Calculated properties

BaSrAu4 (C2/m) | HSE06 | density of states within about 0.4 eV of the Fermi level: 0.310 states/eV per atom